Calculated properties

Compound  Symmetry  System  Theory  Remark  Result
KTlCl2  R-3m  neutral H interstitial, 28-atom cell  AM05  -  total spin moment per cell 1 μ_B
frankdicksonite (BaF2)  -  Lu at the Ba position (LuBa), 1/8 substitution  WC  doubtful  total spin moment per cell 0.111 μ_B; maximum local spin moment 0.009 μ_B
MgLu2TiO6  P2_1/c  neutral vacancy on the Ti sublattice (VTi), supercell size: 40 atoms  r²SCAN  -  total spin moment per cell 4 μ_B; maximum local spin moment 0.664 μ_B
GaAl6N3P4  R3m  neutral vacancy on the Al sublattice (VAl) (site 5 of 6), supercell size: 42 atoms  HSE  doubtful  total spin moment per cell 1.06 μ_B
Rb3WO3F3  R3  P at the O position (PO), 1/9 substitution  GGA-PBEsol  -  total spin moment per cell 1 μ_B; maximum local spin moment 0.454 μ_B
GaS  R-3m  Fe at the S position (FeS), 1/26 substitution  TM  -  total spin moment per cell 2 μ_B
ScAlTa2O8  P2/m  Zn at the Al position (ZnAl), 1/4 substitution  GGA-PBEsol  doubtful  total spin moment per cell 0.193 μ_B; maximum local spin moment 0.010 μ_B
trirutile Ta2VO6  -  Te at the Ta position (Te_Ta), Te doping level: 25%  SCAN+rVV10  not the ground state  total spin moment per cell 5 μ_B; maximum local spin moment 2.279 μ_B
AsNbO4  P-1  Ni at the As position (NiAs), 1/6 substitution  r²SCAN  -  total spin moment per cell 3 μ_B; maximum local spin moment 1.659 μ_B
La3CrAlS7  P6_3  neutral vacancy on the La sublattice (VLa), supercell size: 24 atoms  GGA-PBEsol  doubtful: the cell isn't fully relaxed  total spin moment per cell 5.015 μ_B; maximum local spin moment 2.315 μ_B
Sr2SnO4  P4_2/ncm  Cu at the Sn position (CuSn), 1/4 substitution  r²SCAN  -  total spin moment per cell 1 μ_B; maximum local spin moment 0.518 μ_B
In2AlPAs2  P3m1  neutral vacancy on the P sublattice (VP) (next to 3 Al and 1 In), supercell size: 48 atoms  LDA  doubtful: the moment doesn't fit the electron count, so bands are partly filled on this k-mesh  total spin moment per cell 0.773 μ_B; maximum local spin moment 0.146 μ_B
AlNbO4  F-43m  P at the O position (PO), 1/16 substitution  LAK  -  total spin moment per cell 1 μ_B
Bi2Sb2STe5  -  neutral Bi vacancy (next to 2 S and 4 Te) in a sheet, 20-atom cell  GGA-PBEsol  doubtful: the cell, or its vacuum, may be too small for this result  total spin moment per cell 0.314 μ_B; maximum local spin moment 0.028 μ_B
double perovskite MgLa2GeO6  -  C at the O position (CO), C doping level: 8.33%  GGA-PBEsol  -  total spin moment per cell 2 μ_B; maximum local spin moment 0.974 μ_B
triclinic CaGe2O5  -  Re at the Ge position (ReGe) (site 1 of 3), 1/8 substitution  mBEEF  -  total spin moment per cell 3 μ_B; maximum local spin moment 2.402 μ_B
Sr6N2BiSb  Fm-3m  neutral vacancy on the Sr sublattice (VSr), supercell size: 30 atoms  GGA-PBEsol  doubtful  total spin moment per cell 0.443 μ_B; maximum local spin moment 0.052 μ_B
Li4SrAs2  R-3m  S substituting for As, 1 in 14  r²SCAN  doubtful  total spin moment per cell 0.250 μ_B; maximum local spin moment 0.007 μ_B
In2GaP3  Pmn2_1  neutral Ga antisite on the P site (GaP) (next to 4 In), supercell size: 24 atoms  r²SCAN  doubtful  total spin moment per cell 0.111 μ_B; maximum local spin moment 0.016 μ_B
FeGa3  P4_2/mnm  Pt at the Fe position (PtFe), 1/8 substitution  GGA-PBEsol  doubtful: the moment doesn't fit the electron count, so bands are partly filled on this k-mesh  total spin moment per cell 1.852 μ_B; maximum local spin moment 0.589 μ_B
Ba2MnO3  C2/c  Rb at the Ba position (RbBa) (site 2 of 2), 1/8 substitution  r²SCAN  not the ground state  total spin moment per cell 19 μ_B; maximum local spin moment 3.927 μ_B
GeSi3  Pmm2  neutral Si vacancy (next to 2 Ge and 2 Si), 32-atom cell  optB86b-vdW  doubtful: the moment doesn't fit the electron count, so bands are partly filled on this k-mesh  total spin moment per cell 0.523 μ_B; maximum local spin moment 0.117 μ_B
RhCo2Ni3Al6  P4mm  Ga at the Al position (GaAl) (site 4 of 6), 1/24 substitution  BEEF-vdW  doubtful  total spin moment per cell 0.992 μ_B
Ir7Co  Fm-3m  Rh at the Co position (RhCo), 1/4 substitution  vdW-DF-cx  doubtful  total spin moment per cell 4.649 μ_B
8H-SiC  -  Ir at the Si position (IrSi) (site 3 of 4), Ir doping level: 12.5%  r²SCAN  doubtful  total spin moment per cell 0.100 μ_B; maximum local spin moment 0.081 μ_B
Cs2LiMnO4  Cmc2_1  Cl at the O position (ClO) (site 2 of 3), 1/16 substitution  mBEEF  -  total spin moment per cell 9 μ_B; maximum local spin moment 2.675 μ_B
In6Ga2TeSe7  -  Hg at the In position (HgIn) (site 3 of 6) in a sheet, 1/12 substitution  BLYP  -  total spin moment per cell 0.983 μ_B; maximum local spin moment 0.083 μ_B
Mg3Cd3STe5  P3m1  neutral Cd vacancy (next to 3 S and 1 Te), 48-atom cell  r2SCAN+D4  doubtful: the moment doesn't fit the electron count, so bands are partly filled on this k-mesh  total spin moment per cell 1.556 μ_B; maximum local spin moment 0.405 μ_B
Ba2VN3  Cmcm  neutral vacancy on the Ba sublattice (v_Ba), supercell size: 36 atoms  r2SCAN+rVV10  -  total spin moment per cell 2 μ_B; maximum local spin moment 0.341 μ_B
Cs2GeAs2  Ibam  neutral vacancy on the Ge sublattice (VGe), supercell size: 30 atoms  r2SCAN+rVV10  -  total spin moment per cell 3.999 μ_B; maximum local spin moment 0.422 μ_B
Ag3TeSe3Br  R3m  As at the Se position (AsSe), 1/12 substitution  PBEsol+SOC  -  total spin moment per cell 0.994 μ_B; maximum local spin moment 0.227 μ_B; largest orbital moment magnitude on any atom 0.005 μ_B
CaSb2F12  -  neutral vacancy on the F sublattice (VF) (site 5 of 6) in a sheet, supercell size: 30 atoms  r²SCAN  -  total spin moment per cell 1 μ_B; maximum local spin moment 0.306 μ_B